Simulation summary

ωB97X-D3(BJ) predicts that gaseous BMe2(tBu)⁺ (doublet, cation of: (tert-butyl)dimethylborane) has a ZPE correction of 5.354 eV.
ωB97X-D3(BJ) gives gaseous InMe2(iPr-amd) (name: (N,N'-diisopropylacetamidinato)dimethylindium) a ZPE correction of 8.617 eV.